Relaxed structures from a DFT study of interstitial H at the Ga core of the perfect 60° dislocation in GaAs (F-43m)

They can include metastable forms and reference structures, such as a clean host or a free molecule. Learned potentials proposed many of the starting structures, and made any amorphous part.

The defect in the dipole's cell (As288Ga288H, charge -1), relaxed in r2SCAN:
577
Lattice="18.9511 -19.7375 -0.8986 22.6495 19.7375 0.508 0 0 16.0337" pbc="T T T"
As 24.802 -0.426 -0.2
As 23.013 -3.709 0.015
Ga 18.334 -2.884 0.001
Ga 25.318 -2.862 0.016
Ga 23.178 -6.172 0.141
As 16.099 -3.759 0.087
As 20.647 -16.861 0.204
Ga 23.026 -16.027 0.203
As 23.189 -13.559 0.234
As 25.606 -10.275 0.23
Ga 20.924 -9.456 0.221
As 20.872 -6.995 0.163
As 27.957 -6.917 0.205
Ga 16.265 -6.2 0.223
As 30.33 -3.425 0.175
Ga 16.111 -16.045 0.257
As 16.27 -13.589 0.321
Ga 25.553 -12.765 0.251
Ga 18.573 -12.747 0.262
As 18.62 -10.29 0.265
Ga 27.953 -9.434 0.27
Ga 30.297 -5.976 0.266
Ga 14.065 -9.489 0.384
As 14.01 -7.065 0.389
Ga 11.646 -3.023 0.416
As 11.142 -0.648 0.385
As 11.782 -10.298 0.51
Ga 32.871 -2.719 0.466
Ga 9.474 -6.374 0.621
As 40.438 -0.44 0.648
As 33.443 -0.289 0.616
Ga 35.872 0.439 0.642
As 7.162 -7.053 0.727
As 9.472 -3.99 0.744
As 36.448 2.86 0.822
Ga 5.175 -2.859 0.874
Ga 1.206 0.44 1.04
Ga 32.136 3.953 0.995
Ga 34.438 7.032 0.955
As 5.719 -0.443 1.068
Ga 8.142 0.328 1.065
As 8.825 2.742 1.137
As 32.127 6.346 1.06
As 29.888 3.141 1.206
Ga 29.814 10.276 1.169
Ga 11.358 3.45 1.266
As 11.315 6.003 1.251
Ga 13.651 6.925 1.329
Ga 27.548 7.101 1.285
As 13.657 9.447 1.274
As 27.514 9.516 1.283
Ga 16.003 10.271 1.346
As 16.065 12.758 1.343
Ga 25.332 13.588 1.345
Ga 25.436 3.744 1.447
As 18.405 6.147 1.414
As 25.306 6.191 1.378
Ga 20.712 6.977 1.415
As 20.67 9.438 1.38
Ga 22.975 10.276 1.359
As 23.03 12.733 1.379
Ga 18.426 13.555 1.389
As 18.626 16.017 1.443
As 25.508 16.039 1.417
As 14.445 -0.548 1.548
As 16.252 2.832 1.47
As 23.202 2.86 1.532
Ga 18.555 3.682 1.503
Ga 21 16.86 1.456
Ga 16.673 0.383 1.675
As 21.353 -0.444 1.766
As 28.261 -0.354 1.793
Ga 23.607 0.419 1.758
As 19.518 -3.72 2.027
Ga 21.793 -2.884 1.991
Ga 30.255 0.912 2.049
As 26.604 -3.653 2.065
Ga 14.932 -2.934 2.073
Ga 28.952 -2.763 2.117
As 17.195 -16.886 2.248
Ga 19.532 -16.026 2.215
Ga 22.037 -12.736 2.238
As 22.091 -10.27 2.228
Ga 24.422 -9.453 2.224
As 17.418 -7.019 2.227
As 24.388 -6.977 2.162
Ga 19.696 -6.175 2.16
Ga 26.716 -6.132 2.185
As 19.707 -13.567 2.258
Ga 15.174 -12.738 2.341
As 29.118 -10.316 2.293
Ga 17.479 -9.465 2.275
As 31.475 -6.882 2.301
As 15.196 -10.302 2.373
Ga 12.869 -6.272 2.411
Ga 33.855 -6.116 2.438
As 12.75 -3.859 2.399
Ga 10.637 -9.53 2.539
As 34.016 -3.632 2.474
Ga 36.452 -2.861 2.548
As 10.612 -7.13 2.597
As 36.959 -0.429 2.636
Ga 39.348 0.417 2.651
Ga 32.568 0.717 2.717
Ga 6.075 -6.212 2.756
Ga 8.463 -3.098 2.79
As 6.161 -3.78 2.854
Ga 35.453 3.777 2.851
As 35.534 6.202 2.94
As 2.288 -0.417 3.032
As 33.164 3.074 2.976
As 9.052 -0.731 3.093
Ga 4.661 0.435 3.069
As 5.209 2.864 3.102
Ga 7.656 3.62 3.135
Ga 30.995 7.103 3.094
Ga 28.765 3.909 3.236
As 7.761 6.112 3.161
Ga 10.14 6.893 3.234
As 30.963 9.507 3.15
As 12.667 2.703 3.31
As 28.711 6.317 3.262
Ga 12.488 10.325 3.256
Ga 26.39 10.31 3.304
As 26.424 12.745 3.337
Ga 13.145 0.231 3.429
Ga 14.987 3.634 3.429
As 14.877 6.121 3.357
As 21.88 6.156 3.429
Ga 17.206 6.962 3.402
Ga 24.159 7.004 3.385
As 17.18 9.438 3.359
As 24.111 9.454 3.361
Ga 19.509 10.258 3.382
As 19.575 12.723 3.39
Ga 21.903 13.559 3.391
As 22.105 16.017 3.447
Ga 24.438 16.89 3.433
As 19.763 2.854 3.537
As 26.598 2.915 3.455
Ga 22.039 3.7 3.519
As 17.895 -0.449 3.729
Ga 20.155 0.407 3.729
As 24.825 -0.432 3.8
Ga 27.05 0.498 3.755
As 23.017 -3.709 4.024
Ga 18.334 -2.884 4.01
Ga 25.325 -2.869 4.029
As 16.099 -3.759 4.095
As 20.649 -16.859 4.209
Ga 23.027 -16.026 4.209
As 23.19 -13.559 4.241
As 25.607 -10.274 4.238
Ga 20.925 -9.455 4.23
As 20.873 -6.994 4.172
As 27.959 -6.917 4.214
Ga 16.265 -6.2 4.232
Ga 23.18 -6.172 4.151
As 30.341 -3.432 4.193
Ga 16.118 -16.042 4.268
As 16.272 -13.587 4.331
Ga 25.554 -12.765 4.259
Ga 18.576 -12.745 4.271
As 18.621 -10.289 4.274
Ga 27.954 -9.436 4.278
Ga 30.303 -5.986 4.276
Ga 14.065 -9.489 4.393
As 14.01 -7.066 4.398
Ga 11.645 -3.025 4.424
As 11.14 -0.65 4.394
As 11.782 -10.299 4.52
Ga 32.889 -2.739 4.477
Ga 9.473 -6.377 4.63
As 40.454 -0.441 4.634
As 7.161 -7.058 4.736
As 33.518 -0.319 4.679
Ga 35.929 0.438 4.667
As 9.471 -3.993 4.752
As 36.456 2.865 4.839
Ga 5.173 -2.858 4.882
Ga 1.216 0.441 5.036
Ga 32.135 3.95 5.025
Ga 34.438 7.031 4.969
As 5.716 -0.441 5.077
Ga 8.14 0.328 5.074
As 8.824 2.742 5.146
As 32.127 6.344 5.076
As 29.897 3.108 5.226
Ga 29.813 10.27 5.179
Ga 11.357 3.45 5.275
As 11.315 6.002 5.259
Ga 13.651 6.924 5.337
Ga 27.566 7.061 5.291
As 13.656 9.445 5.282
As 27.521 9.486 5.287
As 16.068 12.753 5.344
As 18.403 6.148 5.423
As 25.313 6.18 5.384
Ga 20.709 6.978 5.424
As 20.667 9.44 5.389
Ga 16.003 10.267 5.351
Ga 22.972 10.278 5.369
As 23.028 12.735 5.389
Ga 18.428 13.552 5.393
Ga 25.329 13.594 5.353
As 18.633 16.015 5.44
As 25.505 16.044 5.425
As 16.249 2.832 5.478
As 23.216 2.856 5.538
Ga 18.552 3.682 5.512
Ga 25.457 3.733 5.461
Ga 21.006 16.86 5.459
As 14.442 -0.548 5.555
Ga 16.67 0.382 5.683
As 21.368 -0.442 5.771
As 28.284 -0.358 5.81
Ga 23.629 0.416 5.766
As 19.519 -3.719 6.035
Ga 21.795 -2.884 5.999
As 26.609 -3.655 6.077
Ga 14.931 -2.935 6.081
Ga 28.959 -2.769 6.135
Ga 30.296 0.883 6.096
Ga 19.541 -16.023 6.222
Ga 22.04 -12.734 6.247
As 22.093 -10.269 6.236
Ga 24.423 -9.452 6.233
As 17.419 -7.018 6.236
As 24.39 -6.977 6.171
Ga 19.697 -6.174 6.168
Ga 26.718 -6.133 6.196
As 17.209 -16.883 6.256
As 19.711 -13.565 6.267
As 29.118 -10.317 6.302
Ga 17.48 -9.465 6.283
As 31.477 -6.886 6.312
Ga 15.176 -12.737 6.352
As 15.196 -10.302 6.382
Ga 12.868 -6.273 6.42
Ga 33.861 -6.135 6.443
As 12.749 -3.86 6.407
Ga 10.635 -9.532 6.549
As 34.037 -3.658 6.474
As 10.611 -7.132 6.606
Ga 36.474 -2.871 6.553
As 37.045 -0.447 6.627
Ga 39.402 0.416 6.648
Ga 32.619 0.711 6.749
Ga 6.073 -6.211 6.763
Ga 8.462 -3.098 6.798
As 6.16 -3.778 6.861
Ga 35.453 3.778 6.87
As 2.281 -0.413 7.041
As 33.164 3.077 7.005
As 35.535 6.203 6.953
As 9.051 -0.73 7.101
Ga 4.656 0.436 7.078
As 5.207 2.864 7.111
Ga 7.654 3.62 7.144
Ga 30.992 7.099 7.11
As 7.76 6.112 7.169
Ga 10.139 6.892 7.242
As 30.962 9.504 7.16
As 12.666 2.703 7.319
Ga 28.793 3.863 7.298
As 28.72 6.283 7.277
Ga 12.488 10.322 7.266
Ga 26.389 10.31 7.297
As 26.423 12.745 7.338
Ga 13.145 0.232 7.438
Ga 14.986 3.635 7.437
As 14.876 6.122 7.367
As 21.88 6.155 7.433
Ga 17.205 6.963 7.411
Ga 24.161 6.999 7.39
As 17.179 9.44 7.368
As 24.111 9.451 7.365
Ga 19.508 10.26 7.391
As 19.572 12.725 7.399
Ga 21.901 13.563 7.4
Ga 24.436 16.892 7.443
As 19.765 2.854 7.541
As 26.607 2.9 7.472
Ga 22.042 3.698 7.523
As 22.103 16.021 7.457
As 17.894 -0.45 7.732
Ga 20.154 0.406 7.729
As 24.838 -0.434 7.811
Ga 27.072 0.484 7.784
As 23.016 -3.71 8.032
Ga 18.333 -2.884 8.017
Ga 25.325 -2.872 8.042
As 16.098 -3.76 8.103
As 20.651 -16.859 8.22
Ga 23.028 -16.026 8.219
As 25.608 -10.274 8.247
Ga 20.926 -9.455 8.238
As 20.873 -6.994 8.18
As 27.961 -6.916 8.225
Ga 16.264 -6.201 8.24
Ga 23.18 -6.173 8.159
As 30.351 -3.428 8.206
Ga 16.126 -16.04 8.277
As 16.278 -13.585 8.339
As 23.191 -13.559 8.25
Ga 25.555 -12.765 8.267
Ga 18.579 -12.744 8.279
As 18.622 -10.288 8.282
Ga 27.955 -9.434 8.288
Ga 30.306 -5.98 8.287
Ga 14.062 -9.491 8.402
As 14.009 -7.067 8.406
Ga 11.645 -3.024 8.432
As 11.139 -0.649 8.403
As 11.779 -10.303 8.529
Ga 32.922 -2.762 8.474
Ga 9.473 -6.375 8.637
As 33.678 -0.379 8.61
Ga 36.03 0.427 8.644
As 7.16 -7.054 8.742
As 40.454 -0.439 8.658
As 9.471 -3.991 8.76
As 36.471 2.864 8.847
Ga 5.172 -2.858 8.89
Ga 34.431 7.025 8.981
As 5.713 -0.441 9.086
Ga 8.137 0.328 9.082
Ga 1.215 0.442 9.053
Ga 32.1 3.936 9.054
As 32.12 6.332 9.09
As 8.823 2.742 9.154
Ga 29.811 10.275 9.185
As 29.888 3.041 9.31
Ga 11.357 3.45 9.284
As 11.314 6.003 9.268
Ga 13.65 6.925 9.347
Ga 27.555 7.083 9.278
As 13.656 9.447 9.293
As 27.515 9.502 9.283
As 18.404 6.149 9.43
As 25.312 6.176 9.388
Ga 20.711 6.978 9.431
As 20.668 9.44 9.396
Ga 16.003 10.268 9.363
Ga 22.973 10.278 9.374
As 23.027 12.736 9.396
As 16.066 12.753 9.359
Ga 18.426 13.552 9.405
Ga 25.33 13.591 9.358
As 25.504 16.043 9.433
As 16.251 2.832 9.485
As 23.212 2.856 9.542
Ga 18.555 3.683 9.518
Ga 25.457 3.725 9.472
As 18.634 16.015 9.457
Ga 21.006 16.863 9.471
As 14.445 -0.547 9.563
Ga 16.673 0.383 9.689
As 21.356 -0.445 9.771
As 28.287 -0.367 9.836
Ga 23.613 0.414 9.763
As 19.516 -3.721 10.043
Ga 21.792 -2.885 10.006
As 26.601 -3.664 10.087
Ga 14.932 -2.933 10.089
Ga 28.945 -2.762 10.136
Ga 19.539 -16.025 10.233
As 22.091 -10.272 10.245
Ga 24.421 -9.455 10.241
As 17.418 -7.019 10.244
As 24.386 -6.982 10.179
Ga 19.695 -6.176 10.176
Ga 26.712 -6.137 10.205
Ga 30.369 0.764 10.19
As 17.208 -16.885 10.267
As 19.71 -13.567 10.276
Ga 22.039 -12.736 10.256
As 29.118 -10.315 10.312
Ga 17.479 -9.466 10.291
As 31.475 -6.88 10.326
Ga 15.176 -12.739 10.359
As 15.196 -10.303 10.39
Ga 12.869 -6.271 10.428
As 12.75 -3.857 10.415
Ga 33.858 -6.127 10.459
As 34.033 -3.65 10.501
Ga 10.635 -9.527 10.556
As 10.613 -7.128 10.614
Ga 36.468 -2.866 10.566
Ga 32.727 0.646 10.592
As 37.027 -0.443 10.668
Ga 39.387 0.415 10.675
Ga 6.073 -6.21 10.771
Ga 8.462 -3.098 10.807
As 6.16 -3.778 10.869
Ga 35.445 3.772 10.877
As 33.166 3.039 10.999
As 35.538 6.198 10.958
As 9.051 -0.73 11.109
As 2.28 -0.414 11.056
Ga 4.655 0.435 11.089
As 5.207 2.864 11.121
Ga 30.981 7.109 11.113
Ga 7.654 3.62 11.153
As 7.76 6.112 11.178
As 30.962 9.513 11.166
As 12.668 2.704 11.327
Ga 28.758 3.939 11.272
As 28.692 6.342 11.273
Ga 10.139 6.893 11.252
Ga 12.487 10.327 11.276
Ga 26.39 10.308 11.305
As 26.423 12.744 11.346
Ga 13.147 0.232 11.445
Ga 14.988 3.635 11.445
As 14.878 6.122 11.375
As 21.882 6.155 11.44
Ga 17.207 6.963 11.42
Ga 24.163 7.001 11.393
As 17.18 9.44 11.379
As 24.111 9.452 11.371
Ga 19.509 10.26 11.399
As 19.573 12.726 11.41
Ga 21.902 13.562 11.409
As 19.764 2.854 11.549
As 26.606 2.893 11.476
Ga 22.041 3.697 11.528
As 22.101 16.021 11.469
Ga 24.436 16.891 11.453
As 17.896 -0.449 11.741
Ga 20.157 0.406 11.738
As 24.794 -0.436 11.809
Ga 27.03 0.453 11.78
As 23.009 -3.715 12.04
Ga 18.334 -2.884 12.025
Ga 25.312 -2.869 12.044
H 30.327 0.58 11.985
As 16.099 -3.758 12.111
As 20.649 -16.861 12.231
Ga 23.027 -16.027 12.229
Ga 20.923 -9.457 12.247
As 20.87 -6.998 12.188
As 27.959 -6.914 12.233
Ga 16.266 -6.199 12.248
Ga 23.176 -6.176 12.167
As 30.343 -3.412 12.211
Ga 16.118 -16.045 12.284
As 16.274 -13.589 12.348
As 23.19 -13.559 12.26
Ga 25.554 -12.765 12.277
Ga 18.575 -12.747 12.288
As 18.62 -10.291 12.29
As 25.607 -10.274 12.256
Ga 27.954 -9.432 12.297
Ga 30.3 -5.965 12.298
Ga 14.066 -9.486 12.41
As 14.011 -7.064 12.414
Ga 11.646 -3.023 12.44
As 11.14 -0.648 12.41
As 11.783 -10.293 12.536
Ga 32.91 -2.715 12.488
Ga 9.474 -6.374 12.646
As 40.444 -0.44 12.68
As 33.564 -0.316 12.658
Ga 35.943 0.421 12.673
As 7.161 -7.052 12.751
As 9.472 -3.991 12.768
Ga 5.173 -2.858 12.899
As 36.463 2.853 12.851
Ga 32.116 3.955 13.041
Ga 34.438 7.037 12.982
As 5.714 -0.442 13.095
Ga 8.139 0.328 13.091
Ga 1.209 0.44 13.068
As 32.129 6.35 13.084
As 8.824 2.743 13.163
Ga 29.812 10.277 13.194
As 29.843 3.237 13.291
Ga 11.358 3.451 13.292
As 11.315 6.003 13.277
Ga 27.55 7.093 13.297
As 13.657 9.447 13.301
As 27.514 9.51 13.299
As 18.405 6.149 13.439
As 25.309 6.182 13.396
Ga 13.651 6.925 13.355
Ga 20.712 6.978 13.438
As 20.67 9.44 13.405
Ga 16.003 10.271 13.373
Ga 22.975 10.277 13.382
As 23.028 12.735 13.404
As 16.065 12.757 13.372
Ga 18.426 13.555 13.416
Ga 25.331 13.59 13.367
As 25.505 16.041 13.442
As 16.252 2.832 13.494
Ga 18.555 3.682 13.527
Ga 25.447 3.732 13.457
As 18.627 16.018 13.472
Ga 21.001 16.862 13.484
As 14.446 -0.547 13.572
Ga 30.24 0.882 13.627
As 23.206 2.857 13.551
Ga 16.674 0.383 13.698
As 21.354 -0.445 13.787
Ga 23.61 0.415 13.777
As 28.204 -0.34 13.859
Ga 21.791 -2.885 14.015
As 19.516 -3.722 14.052
As 26.598 -3.655 14.09
Ga 14.932 -2.933 14.098
Ga 28.933 -2.727 14.132
Ga 19.534 -16.026 14.242
Ga 24.42 -9.454 14.25
As 24.385 -6.98 14.187
Ga 19.695 -6.176 14.185
Ga 26.711 -6.13 14.211
As 17.2 -16.887 14.276
As 19.708 -13.568 14.284
Ga 22.037 -12.737 14.264
As 22.09 -10.272 14.253
As 29.118 -10.316 14.319
Ga 17.478 -9.467 14.3
As 17.417 -7.02 14.253
As 31.475 -6.88 14.329
Ga 15.17 -12.742 14.365
As 15.195 -10.305 14.398
Ga 12.87 -6.27 14.436
As 12.75 -3.857 14.424
Ga 33.854 -6.116 14.468
As 34.016 -3.635 14.511
Ga 10.637 -9.526 14.564
As 10.613 -7.127 14.623
Ga 36.452 -2.863 14.58
Ga 32.441 0.698 14.64
As 36.982 -0.435 14.685
Ga 39.358 0.415 14.69
Ga 6.075 -6.21 14.781
Ga 8.464 -3.098 14.815
As 6.161 -3.778 14.878
Ga 35.433 3.765 14.87
As 33.151 3.036 14.994
As 35.53 6.194 14.961
As 9.054 -0.73 15.117
As 2.281 -0.417 15.066
Ga 4.656 0.435 15.098
As 5.208 2.863 15.13
Ga 30.988 7.107 15.117
Ga 7.655 3.62 15.162
As 7.76 6.112 15.187
As 30.964 9.512 15.174
As 12.668 2.704 15.335
Ga 28.727 3.96 15.29
As 28.692 6.358 15.302
Ga 10.139 6.893 15.26
Ga 12.487 10.327 15.283
Ga 26.389 10.313 15.32
As 14.878 6.122 15.383
Ga 17.207 6.963 15.428
Ga 24.16 7.002 15.403
As 17.18 9.44 15.387
As 24.111 9.453 15.382
Ga 19.51 10.26 15.408
As 19.574 12.725 15.418
As 26.424 12.747 15.358
Ga 21.903 13.561 15.418
Ga 13.148 0.232 15.454
As 26.579 2.927 15.489
Ga 14.989 3.635 15.454
Ga 22.039 3.699 15.538
As 21.88 6.156 15.451
As 22.102 16.019 15.478
Ga 24.436 16.888 15.462
As 19.763 2.854 15.559
As 17.894 -0.45 15.752
Ga 20.154 0.406 15.75
Ga 27.019 0.511 15.785
